| Formula | System | Functional | Remark | Result |
|---|---|---|---|---|
| *SiH2Cl2 → *SiHCl2 + *H over Ir(111) | - | harmonic transition-state theory on optB88-vdW//rev-vdW-DF2 | the same calculation in rev-vdW-DF2 missed its lab check on barriers; it probably has a faster way to split; no saddle, as the path falls straight to the products; a reactant or product has no intact minimum | log₁₀(k_−1/s⁻¹), reverse step, per site with θ = 1 for each reacting adsorbate, T = 300 °C 2.9 |
| *MoO2I → *MoOI + *O over Mo(110) | - | harmonic transition-state theory on rev-vdW-DF2 | this method missed its lab check on barriers; the saddle has no imaginary mode on a rigid slab; an earlier saddle may be higher | log₁₀(k_−1/s⁻¹), reverse step, per site with θ = 1 for each reacting adsorbate, T = 300 °C 6.7 |
| reaction Si3H8* → SiH3SiH2* + SiH3* on Si-terminated C54-TiSi2(111) precovered with 10.3 Cl per nm² | simulation cell of 1.36 nm² in the surface plane | harmonic transition-state theory on rev-vdW-DF2 | this method missed its lab check on clean surfaces' barriers; the surface itself rearranges; the layer rearranges into a higher form than its reference, and a lower one may exist; the layer rearranges into a lower form than its reference; the layer has a lower arrangement that the search missed; the saddle has no imaginary mode on a rigid slab; counts from the reactant's rearranged layer; the top may be too high, as its layer is in a higher form than the reactant's; may include a further rebuilding of the surface | log₁₀(k_−1/s⁻¹), reverse step, per site with θ = 1 for each reacting adsorbate, T = 300 °C -5.8 |
| I atom transfer from adsorbed SiBrI2 to the Si-terminated TaSi2(10-12) surface, leaving SiBrI* | - | harmonic transition-state theory on optB88-vdW//rev-vdW-DF2 | the same calculation in rev-vdW-DF2 missed its lab check on barriers; the surface itself rearranges | log₁₀(k_−1/s⁻¹), reverse step, per site with θ = 1 for each reacting adsorbate, T = 300 °C 8.8 |
| elementary step *SiCl3OC(CH3)(CHC(CH3)(O)) → *acac + *SiCl3 over CoSi2(111) (Si-terminated) | acac: acetylacetonate | harmonic transition-state theory on rev-vdW-DF2 | this method missed its lab check on barriers; DFT didn't follow the whole path | log₁₀(k_−1/s⁻¹), reverse step, per site with θ = 1 for each reacting adsorbate, T = 300 °C -5.5; log10 of the reactive sticking coefficient at 300 °C -8.6 |
| H atom transfer from adsorbed COOH to the Si-terminated NbSi2(10-12) surface, leaving CO2* | - | harmonic transition-state theory on rev-vdW-DF2 | this method missed its lab check on barriers; the surface itself rearranges | log₁₀(k_−1/s⁻¹), reverse step, per site with θ = 1 for each reacting adsorbate, T = 300 °C 4.2 |
| *SiH2Cl2 → *SiH2Cl + *Cl over Rh(211) | - | harmonic transition-state theory on RPBE//rev-vdW-DF2 | a bond is so stretched that an adsorbate may be little more than its pieces; it probably has a faster way to split; the saddle is mainly another motion than the bond's breaking; further bonds break past the saddle | log₁₀(k_−1/s⁻¹), reverse step, per site with θ = 1 for each reacting adsorbate, T = 300 °C -7.3 |
| the reaction Ti(CH3CH(CH3)O)4* → Ti(CH3CH(CH3)O)3(CH3C(CH3)O)* + H* on Al-terminated Al3Ti(110) | - | harmonic transition-state theory on RPBE//rev-vdW-DF2 | a lower minimum than the products' lies just after the saddle | log₁₀(k_−1/s⁻¹), reverse step, per site with θ = 1 for each reacting adsorbate, T = 300 °C 4.5 |
| Cl atom transfer from adsorbed AlClI to the Al-terminated Al3Ta(110) surface, leaving AlI* | - | harmonic transition-state theory on optB88-vdW//rev-vdW-DF2 | the same calculation in rev-vdW-DF2 missed its lab check on barriers; the surface itself rearranges | log₁₀(k_−1/s⁻¹), reverse step, per site with θ = 1 for each reacting adsorbate, T = 300 °C 12.2 |
| dissociation of adsorbed H2 into 2 adsorbed H atoms on Ru(0001) at an EtCp coverage of 1.3 nm⁻² | simulation cell of 1.59 nm² in the surface plane | harmonic transition-state theory on r²SCAN+rVV10//rev-vdW-DF2 | the same calculation in rev-vdW-DF2 missed its lab check on clean surfaces' barriers | log₁₀(k_−1/s⁻¹), reverse step, per site with θ = 1 for each reacting adsorbate, T = 300 °C 7.2; log10 of the reactive sticking coefficient at 300 °C, neglecting site blocking by the layer 0.0 |
| reaction Al(C2H5)(hfac)* → Al(C2H5)* + hfac* on Al-terminated θ-CuAl2(001) | hfac: hexafluoroacetylacetonate | harmonic transition-state theory on r²SCAN+rVV10//rev-vdW-DF2 | the same calculation in rev-vdW-DF2 missed its lab check on barriers; the surface itself rearranges; no saddle was found on the path | log₁₀(k_−1/s⁻¹), reverse step, per site with θ = 1 for each reacting adsorbate, T = 300 °C 7.3 |
| SiCl3N(CH3)2* dissociation into N(CH3)2* and SiCl3* on the Ni/Si-terminated NiSi(111) surface | - | harmonic transition-state theory on RPBE//rev-vdW-DF2 | only an estimate, as no saddle converged; further bonds break past the saddle | log₁₀(k_−1/s⁻¹), reverse step, per site with θ = 1 for each reacting adsorbate, T = 300 °C -8.1; log10 of the reactive sticking coefficient at 300 °C -19.1 |
| elementary step Cu(acac)2* + O* → Cu(CH3C(O)CHC(CH2)O)(acac)* + OH* over Cu(111) | acac: acetylacetonate | harmonic transition-state theory on RPBE//rev-vdW-DF2 | the barrier may be too low, as DFT didn't follow the whole path | log₁₀(k_−1/s⁻¹), reverse step, per site with θ = 1 for each reacting adsorbate, T = 300 °C 8.5 |
| the reaction Al(CH3CH(CH2)CH3)2Cl* → Al(CH3CH(CH2)CH3)2* + Cl* on Al/Rh-terminated RhAl(110) | - | harmonic transition-state theory on rev-vdW-DF2 | this method missed its lab check on barriers | log₁₀(k_−1/s⁻¹), reverse step, per site with θ = 1 for each reacting adsorbate, T = 300 °C 9.9; log10 of the reactive sticking coefficient at 300 °C 0.0 |
| breakdown of the cyclopentadienyl complex Al(CH3CH(CH2)CH3)2(Cp) into Al(CH3CH(CH2)CH3)(Cp) and CH3CH(CH2)CH3 (all adsorbed) on the aluminum/cobalt-terminated (110) face of CoAl | - | harmonic transition-state theory on r²SCAN+rVV10//rev-vdW-DF2 | the same calculation in rev-vdW-DF2 missed its lab check on barriers; the program warned about an electronic state; the slab's lower magnetic state isn't used | log₁₀(k_−1/s⁻¹), reverse step, per site with θ = 1 for each reacting adsorbate, T = 300 °C 2.9 |
| reaction of adsorbed Si3H8 with adsorbed I to form adsorbed SiH3SiH2SiH2 and adsorbed HI on the Si-terminated (110) facet of Mo3Si | - | harmonic transition-state theory on r²SCAN+rVV10//rev-vdW-DF2 | the same calculation in rev-vdW-DF2 missed its lab check on barriers; an adsorbate has partly split | log₁₀(k_−1/s⁻¹), reverse step, per site with θ = 1 for each reacting adsorbate, T = 300 °C 9.6 |
| WF6* + BH2* → WF5* + BH2F* on W(110) | - | harmonic transition-state theory on optB88-vdW//rev-vdW-DF2 | the same calculation in rev-vdW-DF2 missed its lab check on barriers; the path may rise further; only an estimate, as no saddle converged; further bonds break past the saddle | log₁₀(k_−1/s⁻¹), reverse step, per site with θ = 1 for each reacting adsorbate, T = 300 °C -4.0 |
| reaction of adsorbed Si2H6 with adsorbed F to form adsorbed SiH3SiH2 and adsorbed HF on the Si-terminated (110) facet of Mo5Si3 | - | harmonic transition-state theory on RPBE//rev-vdW-DF2 | an earlier saddle may be higher; a reactant or product has no intact minimum | log₁₀(k_−1/s⁻¹), reverse step, per site with θ = 1 for each reacting adsorbate, T = 300 °C 5.0 |
| CCCC* dissociation to CCC* and C* over Si-terminated tetragonal MoSi2 (112) | - | harmonic transition-state theory on rev-vdW-DF2 | this method missed its lab check on barriers; the surface itself rearranges | log₁₀(k_−1/s⁻¹), reverse step, per site with θ = 1 for each reacting adsorbate, T = 300 °C 1.2 |
| the reaction HF* + O* → OH* + F* on Co(0001) | - | harmonic transition-state theory on rev-vdW-DF2 | this method missed its lab check on barriers | log₁₀(k_−1/s⁻¹), reverse step, per site with θ = 1 for each reacting adsorbate, T = 300 °C 10.0 |
| *Mo(NH3)I → *MoI + *NH3 on β-Mo2N(001) (Mo/N-terminated) | - | harmonic transition-state theory on RPBE//rev-vdW-DF2 | the program warned about an electronic state | log₁₀(k_−1/s⁻¹), reverse step, per site with θ = 1 for each reacting adsorbate, T = 300 °C 7.9 |
| elementary step CHCCH* → CHC* + CH* on Si-terminated PtSi(011) (b < a < c setting) | - | harmonic transition-state theory on optB88-vdW//rev-vdW-DF2 | the same calculation in rev-vdW-DF2 missed its lab check on barriers; the surface itself rearranges | log₁₀(k_−1/s⁻¹), reverse step, per site with θ = 1 for each reacting adsorbate, T = 300 °C 1.2 |
| SiI3OC(CH3)(CHC(CH3)(O))* → SiI2OC(CH3)(CHC(CH3)(O))* + I* on the Si-terminated IrSi(011) surface (b < a < c) | - | harmonic transition-state theory on r²SCAN+rVV10//rev-vdW-DF2 | the same calculation in rev-vdW-DF2 missed its lab check on barriers; the barrier may be too low, as DFT didn't follow the whole path | log₁₀(k_−1/s⁻¹), reverse step, per site with θ = 1 for each reacting adsorbate, T = 300 °C -8.6; log10 of the reactive sticking coefficient at 300 °C 0.0 |
| surface reaction Ti(NH3)Br4(ads) → Ti(HBr)(NH2)Br3(ads) on TiN(100) with N/Ti termination | - | harmonic transition-state theory on r²SCAN+rVV10//rev-vdW-DF2 | the same calculation in rev-vdW-DF2 missed its lab check on barriers; a bond is so stretched that an adsorbate may be little more than its pieces; further bonds break past the saddle | log10 of the reverse rate coefficient in s⁻¹ at 300 °C 10.5 |